Simulation summary

Within HSE, Nb₂V₃Fe (P6₃/mmc, No. 194) is found to have a calculated band gap of 0.00 eV.